First-principles data

## initially bare CoSi2(111), ending in a Si-Co-Si trilayer, after adsorbing 0.9 F per nm², 1.10 nm² cell
r2SCAN+rVV10 results
remark: from a provisional projection
pre-modification mean ICOHP of the back bonds to Co that survive, at surface Si that becomes bonded to 1 added F: -2.43 eV
⟨ICOHP⟩ of intact Si–Co backbonds, after modification, surface Si with 1 added F: -2.19 eV